Computed values

- Pb2Th5O12 (I4/mmm): r²SCAN+rVV10 frequency of the lowest-lying optic mode at the zone centre 33 1/cm, highest Γ-point phonon frequency including LO–TO splitting 594 1/cm, minimum eigenvalue of the static dielectric tensor 15.18
- LiO (C2/m), temperature: 300: Boltzmann equation in PET-MAD, on a structure that the potential relaxed and DFT didn't Tr(κ_L)/3 at room temperature (BTE, ML interatomic potential) 10.10 W/mK, phonon thermal conductivity in the direction of highest conductivity at room temperature from Boltzmann transport calculations with an ML potential 12.05 W/mK, smallest eigenvalue of κ_lat (ML potential, phonon BTE, T = 300 K) 8.66 W/mK, κ_ph anisotropy ratio (max/min, 300 K, MLFF + BTE) 1.39, κ_L,avg (300 K, isotopically pure, BTE, MLIP) 10.18 W/mK, mean ratio of phonon linewidth to phonon frequency at room temperature from the Boltzmann equation with MLIP force constants 3.5 %
- MgHg2ZnS4 (Pc): HSE06 calculated minimum direct band gap 2.03 eV
- Ba2Mn2SbAsF2 (P4mm): HSE06 calculated minimum direct band gap 1.46 eV
- calcium diazide (Ccce), gap: HSE06, wavelength: 546, thickness: 500: an independent-particle absorption spectrum (r²SCAN, shifted to HSE06's gap) (remark: on HSE06's gap) linear absorption coefficient at a wavelength of 546 nm 0.00 per μm, theoretical maximum solar cell efficiency for a film 500 nm thick 0.0 %, 546 nm refractive index 1.97, birefringence at a wavelength of 546 nm 1.019
- GaSi2As (R3m): r²SCAN total magnetic moment per atom 0.00 μ_B/atom
- La2IrI (R-3m): r²SCAN+rVV10 theoretical density 7.86 g/cm³, E_compound − E_competing phases -92 meV per atom, cohesive energy 5.61 eV per atom, density of states at the Fermi energy 0.33 per eV per atom
- CaPb2Br6 (P-62m): r²SCAN+rVV10 formation energy -1.44 eV per atom
- Cd7In2Te10 (C2): r²SCAN+rVV10 electron effective mass for density of states calculations 0.11 m₀, lightest principal electron mass 0.12 m₀, effective electron mass m_n* in the direction of largest mass 0.13 m₀, vertical energy gap from the conduction band edge to the next band up 1.32 eV, hole DOS mass 1.34 m₀, smallest principal effective mass of holes 0.51 m₀
- KCN (Imm2): at 0 K, r²SCAN maximum r_ij^S 2.37 pm/V, maximum n³r (clamped) 7.0 pm/V, n³r^S/ε in the optimum orientation (ε ∥ applied field) 1.63 pm/V
- RbBaInI4 (Cc): r²SCAN+rVV10 formation energy -1.52 eV per atom
- LaGaH (Cmcm): r²SCAN volume per atom 19.3 A^3/atom
- Ca2GaSiC6 (P3m1): r²SCAN formation energy -0.24 eV per atom
- Li2Be2SiTe5 (Imm2): r²SCAN m_h* along the heaviest direction 5.90 m₀, vertical energy spacing from the valence band edge to the next band below 0.13 eV, smallest splitting between the lowest and next conduction bands near the conduction band minimum 1.47 eV, closest approach in energy of the top valence band to the next lower band around the VBM 0.01 eV
- LiBeAs (Pnma): HSE06 calculated energy gap 1.64 eV
- ZrTi2O2 (Cmmm): r²SCAN formation energy -2.32 eV per atom